Computed values

Co$_{2}$Al$_{3}$RuCu$_{2}$ (space group I4mm)
functional: LDA
remark: doubtful: it includes the strain energy of another functional's geometry
energy of mixing from CoRu2Cu and CoAl2Cu in the P4/mmm structure: 36.69 meV/atom